Computed values

Formula; System; Theory; Remark; Result
amorphous indium-zinc oxide (1:5 In:Zn); "Zn atom (bonded to 3 O and 1 H; to 4 O without the defect; 1.60 Å from the defect) at an O vacancy holding one H (charge -1; as H on metal; the missing O was bonded to 1 In and 3 Zn; nearest metals Zn at 1.6 Å, Zn at 1.9 Å, In at 2.1 Å, Zn at 2.5 Å and Zn at 3.1 Å)"; HSE06 on r2SCAN geometries; "such values missed their lab check; a learned potential made the glass; it may ionize in a larger cell; metals trap two of the electrons, and in HSE06 such forms are almost never as stable as charge +1"; ⁶⁷Zn quadrupole coupling constant (C_Q) 13.5 MHz
amorphous InGaZnO4; "Zn atom (bonded to 5 O; 3.61 Å from the defect) at an O vacancy holding one H (charge -1; as H on metal; the missing O was bonded to 1 In, 1 Ga and 1 Zn; nearest metals Zn at 1.7 Å, In at 1.9 Å, Ga at 2.3 Å, Ga at 2.6 Å and Ga at 3.1 Å)"; r²SCAN; "such values missed their lab check; a learned potential made the glass; it may ionize in a larger cell; metals trap two of the electrons, and in HSE06 such forms are almost never as stable as charge +1"; "⁶⁷Zn quadrupole coupling constant (C_Q) -15.1 MHz; η (EFG) 0.79"
amorphous gallium-zinc oxide (1:2 Ga:Zn); "Zn atom (bonded to 4 O; 3.80 Å from the defect) at an O vacancy (charge 0; the missing O was bonded to 1 Ga and 3 Zn; nearest metals Zn at 1.6 Å, Zn at 1.7 Å, Ga at 1.8 Å, Zn at 2.3 Å and Zn at 3.5 Å)"; HSE06 on r2SCAN geometries; "such values missed their lab check; a learned potential made the glass"; ⁶⁷Zn quadrupole coupling constant (C_Q) -22.4 MHz
amorphous indium-zinc oxide (1:1 In:Zn); "Zn atom (bonded to 4 O; 3.69 Å from the defect) at an O vacancy (charge 0; the missing O was bonded to 1 In and 2 Zn; nearest metals In at 1.2 Å, Zn at 1.8 Å, Zn at 1.8 Å, In at 3.4 Å and Zn at 3.5 Å)"; LAK on r2SCAN geometries; "such values missed their lab check; a learned potential made the glass"; ⁶⁷Zn quadrupole coupling constant (C_Q) 17.6 MHz